Calculated properties

PBE0 predicts that the As_{S} defect (site 1 of 2) in hexagonal ZrS2 (zirconium disulfide) in P63mc, No. 186 (substitution level 1/16) has a theoretical HOMO-LUMO gap of 0.000 eV.
HSE06 hybrid DFT gives a vanadium-on-tin substitution in trigonal Ba3HfSn2O9 in P-3m1, No. 164 (substitution level 1/6) a theoretical HOMO-LUMO gap of 2.932 eV, a M_tot per cell of 1 μ_B and a largest atomic spin magnetic moment of 0.980 μ_B.